We ran RPBE ΔSCF on r2SCAN+rVV10 geometries on an S atom (bonded to H and C, and to 2 Co of the surface) of intact adsorbed BuSH on bare Co(0001) (coverage 1.19 per nm²) (remark: its lab check passed, but had no case like this; at best metastable, as a reacted form is lower) and found that its S 2p3/2 core-level binding energy (CLBE, Fermi-level reference, aligned to one measured peak) is 163.78 eV.